Computed values

Rb2OsO5 in #107
functional: DFT-PBE
V/N: 21.9 Å3/atom

LiAlO2 (lithium aluminum oxide) in #92
functional: DFT-PBE
ρ_calc: 2.55 g cm⁻³
decomposition energy ΔEd (compound minus competing phases): -88 meV/atom
atomization energy per atom: 5.54 eV/atom
measured: density 2.55 g/cm³ (γ)

CsEuBr2Cl in #62
functional: r2SCAN+rVV10
largest local moment: 6.86 μ_B
magnetization: 0.44 T
ferromagnetic stabilization energy relative to the lowest competing magnetic order: 1 meV per magnetic atom

B1 barium monoxide
functional: DFT-r2SCAN
ρ_calc: 5.97 g cm⁻³
atomization energy per atom: 5.20 eV/atom
measured: density 5.992 g/cm³ (cubic, single crystal, 298 K), cohesive energy 5.09 eV per atom

Mn3O2F2 in #12
functional: DFT-HSE06
calculated band gap Eg: 1.51 eV

ZrNi2Zn in #225
functional: DFT-r2SCAN
shear elastic modulus: 44 GPa
modulus of elasticity: 120 GPa

RbOH·4H2O in Imm2
functional: r2SCAN+rVV10
V/N: 9.5 Å3/atom

NaLuSe2 in P63/mmc
functional: DFT-r2SCAN
ρ_calc: 5.86 g cm⁻³
decomposition energy ΔEd (compound minus competing phases): 51 meV/atom
atomization energy per atom: 4.50 eV/atom